Calculated properties

[r2SCAN] triclinic TbCoSn₂ (P1̄, No. 2), 119Sn nuclear gamma resonance (NGR) spectrum: site-averaged isomer shift δ_IS (CaSnO₃ or SnO₂ reference) = 1.81 mm/s
[r2SCAN] orthorhombic KAu₃Sn₃ (Pmmn, No. 59), 119Sn nuclear gamma resonance (NGR) spectrum: site-averaged isomer shift δ_IS (CaSnO₃ or SnO₂ reference) = 2.36 mm/s